Simulation summary

DFT-PBEsol predicts that As substituting for Si at the Σ5 (001) twist grain boundary in diamond-cubic Si (charge state q = 0, one solute per 1.48 nm² of boundary) (remark: not checked against measurements; a carrier is delocalized, so it depends on the cell's size) has an energy change on moving the solute from a substitutional site in bulk Si to the most stable segregation site of -0.17 eV.